{"formula": "Mg2Zn6S7Se", "sg": "P3m1", "case": "Te substituting for S (site 4 of 7), 1 in 21", "xc": "r2SCAN", "substitution energy [eV]": 1.16}
{"formula": "CrNi5Zn4(110)", "sg": "P4/mmm", "case": "3.6 Å film", "xc": "r²SCAN+rVV10", "remark": "doubtful: it includes the strain energy of another functional's geometry", "surface energy [J/m2]": 2.28}
{"formula": "CSnPb2", "sg": "Pmn21", "xc": "r2SCAN", "remark": "doubtful: the cell and its end members may not have kept one structure", "energy of mixing from CPb3 and CSn3 in the Pmmn structure [meV/atom]": 36.65}
{"formula": "nickel phosphorus triselenide", "sg": "C2/m", "case": "ultrathin sheet, 2 layers", "xc": "r²SCAN+rVV10", "remark": "not the ground state", "theoretical band gap [eV]": 0.49, "measured": "bulk NiPSe3 (C2/m): optical gap = 1.2 eV"}